{"compound": "atomic layer deposition (thermal) of platinum on Pt(111) from Pt(CH₃)₂(cod), first CH₃CH₂I and then H₂", "system": "doses: 10 Pa for 2 s then 100 Pa for 10 s then 100 Pa for 10 s, with 5 s purges, cod: 1,5-cyclooctadiene", "method": "a mean-field microkinetic model on optB88-vdW//rev-vdW-DF2 (worse than guessing on published processes)", "remark": "this model missed its lab check; the precursor already loosens a ligand as it lands; the model has no sink for the precursor's carbon, so any that stays limits growth; no growth of Pt, with solid C favoured; that may be false, as this functional puts deposition too far uphill", "net Pt GPC at 200 °C [atoms/nm²]": 0.00, "net Pt GPC at 300 °C [atoms/nm²]": 0.00}